Calculated properties

ordered Cu₂Zn₀.₅Hg₀.₅SnSe₃Te (Cm); SevenNet-0 (machine-learned potential); energy of formation -0.3 eV/atom
Sc₈C₃Se₃O (R3̄m), N_C, 1/6 substitution; LDA; density of states within about 0.4 eV of the Fermi level 0.424 states/eV per atom
Hf₃Rh₂Al₃ (P6̄2m), neutral Hᵢ, vs. pure elements, 24 atoms/cell; LDA (remark: doubtful: it includes the strain energy of another functional's geometry); defect formation energy -0.5 eV
MoCo₂Pt (I4̄m2); MACE-MPA-0 (machine-learned potential); elastic constant C44 133.7 GPa; Poisson's ratio (Hill average) 0.304; longitudinal speed of sound in a polycrystal 5.640 km/s; transverse speed of sound in a polycrystal 2.994 km/s; elastic Debye temperature 422.7 K
Ge₄C (110) (C2/m), film thickness 3.6 Å; GGA-PBEsol; density of states within about 0.2 eV of the Fermi level 0.226 states/eV per atom
Ti₅Pd (110) (P4/mmm), film thickness 8.2 Å; r²SCAN; work function 3.8 eV
AlB2-type scandium diboride, Pb_Sc, 12.5% Pb-doped; r²SCAN; lattice constant a 3.137 Å; lattice constant c 3.651 Å; mean distance from the doped site to its 12 nearest neighbours 2.677 Å; change in volume per atom 3.186 %
Hf₂Pd₃Ag (P4mm), neutral Cᵢ, 24-atom supercell; LDA; density of states within about 0.4 eV of the Fermi level 0.357 states/eV per atom